When YC in Cmcm is calculated with LDA, the volume is 15 Å³/atom. When trigonal Ag₃Sn₄ in P-3m1, #164 is calculated with PBEsol, the formation energy is 0.0 eV/atom. We ran r2SCAN on tetragonal MnGaGe in P4/nmm, #129 (spins antiparallel between neighbouring (100) planes) and found that its density of states within about 0.4 eV of the Fermi level is 0.414 states/eV per atom, its largest spin moment on one atom is 3.461 μB and its energy relative to the ferromagnetic start is -21.86 meV per Mn atom. In experiments on MnGaGe (Cu2Sb type, P4/nmm), the ordered moment is 1.66 μB (for Mn, M(I) site). When cubic WRhCoCu in F-43m, #216 is calculated with PBEsol, the net magnetic moment is 0.1 μB/atom. We ran PBEsol on CrCo3S4 in P-43m and found that its shear modulus (Hill average) is 17.84 GPa, its Young's modulus (Hill average) is 49.57 GPa, its elastic constant C11 is 140.2 GPa, its elastic constant C12 is 41.70 GPa, its elastic constant C44 is 7.57 GPa and its Poisson's ratio (Hill average) is 0.389. When orthorhombic ordered Sn₀.₅Ge₂.₅C in Pmm2, #25 is calculated with GFN1-xTB (tight binding) (remark: without LO-TO splitting), the highest zone-center phonon frequency is 590 cm-1. When orthorhombic MoIrCo₅Al in Amm2, #38 (biaxially strained by -1% in the (100) plane) is calculated with r2SCAN, the longest distance from Mo to its first shell of neighbours is 2.639 Å and the strain normal to the (100) plane is 0.682 %. When rhombohedral strontium zirconate in R-3c, #167 is calculated with HSE06, the lattice constant a is 5.826 Å, the lattice constant c is 14.18 Å, the density is 5.423 g/cm³ and the mean distance to the nearest neighbour is 2.179 Å. Measurements on SrZrO3 (Pnma) find a density of 5.48 g/cm³. When orthorhombic Ag₅Cu₃ in Amm2, #38 (uniaxial strain ε = +1.6% along [010]) is calculated with PBEsol, the volume is 15 Å³/atom. We ran EAM (force field) on monoclinic Co₃Pt₇ in C2/m, #12 and found that its lowest optical phonon at the zone centre (negative if imaginary) is 62.80 cm⁻¹. We ran revTPSS on cubic Mg₆SnSiNF in F-43m, #216 (uniaxial strain ε = -1.6% along [111]) and found that its energy relative to the unstrained cell is 1.718 meV/atom and its uniaxial stress, positive in tension is -1.823 GPa. When monoclinic Ba₃IrO₆ in C2/m, #12 (biaxially strained by -1.2% in the (010) plane) is calculated with HSE06, the lattice constant a is 10.34 Å, the lattice constant b is 6.154 Å, the lattice constant c is 6.222 Å, the density is 7.024 g/cm³, the mean distance to the nearest neighbour is 2.145 Å and the shortest distance from Ir to its first shell of neighbours is 1.923 Å. We ran LDA (VWN) on Tl2O in R-3m (+1.5% uniaxial strain along [11-20]) and found that its computed band gap is 0.4 eV. We ran PBEsol on SrPb5Te6 in C2/m and found that its volume is 34 Å³/atom. When Sc4ZrN5 in I4/m is calculated with r2SCAN, the formation energy is -2.2 eV/atom. We ran r2SCAN on Mg3CuO4 in Cmmm and found that its density of states within about 0.2 eV of the Fermi level is 0.037 states/eV per atom, its spin polarisation near the Fermi level is -100 % and its largest spin moment on one atom is 0.686 μB. We ran GFN1-xTB (tight binding) on Ti3Se5 in C2/c (+1.2% uniaxial strain along [010]) and found that its density of states within about 0.4 eV of the Fermi level is 2.406 states/eV per atom. When trigonal Ba₃CaGe₂O₉ in P-3m1, #164 is calculated with MACE-MPA-0 (machine-learned potential), the shear modulus (Hill average) is 46.35 GPa, the Young's modulus (Hill average) is 119.8 GPa, the elastic constant C11 is 153.8 GPa, the elastic constant C12 is 63.10 GPa, the elastic constant C13 is 67.91 GPa and the elastic constant C33 is 158.2 GPa. We ran LDA on monoclinic Ni₃Ag₂In in C2, #5 and found that its density of states within about 0.2 eV of the Fermi level is 0.819 states/eV per atom. We ran PBEsol on Ag2MnF6 in C2/m and found that its net magnetic moment is 0.3 μB/atom. When hexagonal hafnium ditelluride in P6₃mc, #186 (biaxially strained by -0.8% in the (0001) plane) is calculated with LDA, the density of states within about 0.2 eV of the Fermi level is 0.289 states/eV per atom. We ran LDA on monoclinic CuGaTeS in Cc, #9 (biaxially strained by +2% in the (001) plane) and found that its computed smallest direct gap is 0.352 eV. We ran r2SCAN0 on triclinic C₆H₁₆CoN₁₀O₈ in P-1, #2 (biaxially strained by +1.2% in the (001) plane) and found that its computed band gap is 6.3 eV. We ran r2SCAN-L on cubic Ca₃HgO in Pm-3m, #221 (with the lattice vectors of Ca₃ZnO) and found that its computed band gap is 0.0 eV.